Simulation summary

| crystal | symmetry | functional | remark | result |
|---|---|---|---|---|
| BaSrNi2O6 | P-6m2, no. 187 | r2SCAN+U | has imaginary modes | largest imaginary phonon frequency -47 cm-1; maximum phonon wavenumber 677 cm-1; ω_LO,max at Γ 675 cm-1 |
| SrCr(PO4)2 | C2/m | r2SCAN+U | has imaginary modes | largest imaginary phonon frequency -51 cm-1 |
| AsTeSe | C2/m, no. 12 | r2SCAN+rVV10 | has imaginary modes | largest imaginary phonon frequency -53 cm-1; maximum phonon wavenumber 281 cm-1; ω_LO,max at Γ 279 cm-1 |
| (NH4)2NaVF6 | C2/m, no. 12 | r2SCAN+U | has imaginary modes | largest imaginary phonon frequency -320 cm-1; maximum phonon wavenumber 3527 cm-1; ω_LO,max at Γ 3525 cm-1 |